DFT results

HSE06+D3 run on Ba1 Co1 F4 (Cmc2₁) finished: spin magnetic moment of Co = 2.62 Bohr magnetons [expt.: ordered moment = 3.4 μB (for Co, 4.7 K)]
HSE06+D3 run on helvine (Be₃Mn₄Si₃O₁₂S) (remark: D3 may have made this false) finished: computed lowest direct bandgap = 4.81 eV
HSEsol run on As1 Br1 Hg3 S4 (P6₃mc) finished: lattice parameter a = 7.415 Å, lattice constant c = 9.437 Å [expt.: a = 7.43, c = 9.364 Å (hexagonal)]
mTASK run on Na2 S6 Sn2 Zn1 (Fdd2), after r2SCAN+rVV10 structural relaxation finished: computed lowest direct bandgap = 3.16 eV [expt.: band gap = 2.71 eV (orthorhombic)]